Simulation summary

Within RPBE ΔSCF on r2SCAN+rVV10 geometries, a surface Ti atom (bonded to 8 Si, and to Cl of the adsorbate; level with the adsorbate-free surface's top heavy atom; one of 3 alike) beside reacted SiCl4 (split into Cl3Si (on Si and Ti) and Cl (on Ti)) on bare (001) surface of C54-TiSi2 (θ = 0.64 nm⁻²) (remark: its lab check passed, but had no case like this; the thin slab distorts; the surface is metastable, as it has a lower form; its calibration, in a metal, may not carry over; other products may be lower) is found to have a Ti 2p3/2 BE (vs. E_F, one-point calibration to experiment) of 453.87 eV.

A surface Ti atom (bonded to 5 N, and to C of the adsorbate; 0.1 Å above the adsorbate-free surface's top heavy atom) beside intact adsorbed W(CO)6 on clean TiN(100) slab (θ = 0.86 nm⁻²) was studied in RPBE ΔSCF on r2SCAN+rVV10 geometries (remark: its lab check passed, but had no case like this; its calibration, in a metal, may not carry over), where its Ti 2p3/2 BE (vs. E_F, one-point calibration to experiment) equals 454.70 eV.

A Ti atom (bonded to 6 N at 2.10 to 2.15 Å; 4.2 Å into the electrode from the electrode's outer plane) in a stack of (010)-oriented monoclinic HfO2 between two (001)-oriented TiN electrodes with O added at an areal density of 3.7 nm⁻² was studied in PBEsol ΔSCF on r2SCAN geometries (remark: atoms' shifts narrowly missed their lab check; one small model of the interface), where its Ti 2p3/2 BE (vs. E_F, calibrated to one measured line) equals 455.43 eV, its Ti 2p binding energy shift relative to the average peak position in the electrode interior equals 0.00 eV, its ΔE_B(Ti 2p, initial state) relative to the electrode interior mean equals 0.00 eV and its final-state term of ΔE_B(Ti 2p) relative to the mean E_B in the electrode interior equals 0.00 eV.